formula & symmetry & case & method & remark & result \\
\hline
Cl/Si(100)-(2×1) (1 ML, one Cl per dimer atom) & - & N atom (bonded to 3 C; one of 2 alike) of intact adsorbed 1,3-dimethylimidazol-2-ylidene, at a coverage of 0.85/nm² & r2SCAN ΔSCF on r2SCAN+rVV10 geometries & not checked against measurements; a bond of the surface opens & initial-state part of the N 1s shift (relative to N bonded to 3 C in gaseous IMe) 2.89 eV \\
CH$_3$CH$_2$I* → C$_2$H$_5$* + I* on Rh(111) & - & - & RPBE//rev-vdW-DF2 & not checked against measurements & energy of reaction with all species adsorbed separately -1.01 eV \\
C54 Si$_2$Ti & Fddd, orthorhombic & migration of the In$_\text{Ti}$–V$_\text{Ti}$ pair, path: the lowest for long-range travel along one line & RPBE & a rival form or path lies close; not checked against measurements & lowest principal value of the elastic dipole difference, saddle point minus orientation-averaged ground state (positive = expansive) 0.1 eV; ΔP$_2$ (ΔP$_1$ ≤ ΔP$_2$ ≤ ΔP$_3$), principal values of the saddle-point elastic dipole minus the orientation-averaged ground-state dipole, positive = expansive 8.7 eV; largest eigenvalue of ΔP$_{ij}$ = P$_{ij}$(saddle) − ⟨P$_{ij}$(ground state)⟩ averaged over orientations (positive for lattice expansion) 15.8 eV \\
AlN & - & hydrogen–carbon complex (H$_\text{i}$–C$_\text{N}$), charge +1, spin 1/2, about Cs symmetry, nucleus: N with 4 Al at 1.87 to 1.90 Å, 3.03 Å from the atom with the most spin, mean of 2 alike & DFT-HSE06 & - & ¹⁴N isotropic hyperfine coupling constant 3.89 MHz; dipolar hyperfine coupling T of ¹⁴N (A∥ = A$_{iso}$ + 2T) 2.93 MHz; C$_Q$(¹⁴N) 0.24 MHz; η$_{EFG}$ 0.78; atomic spin population (Voronoi partitioning) 0.052 electrons; PAW-sphere s spin population of the atom 0.002 electrons \\